Calculated properties

crystal	symmetry	case	method	N(E) within ~0.4 eV of E_F [states/eV per atom]	spin polarization P close to the Fermi level [%]	largest local magnetic moment (spin contribution) [μ_B]
monoclinic Ni2Cu3Al	No. 6	(001) biaxial strain, ε = +2.4%	GGA-PBEsol	0.784	-24.16	0.359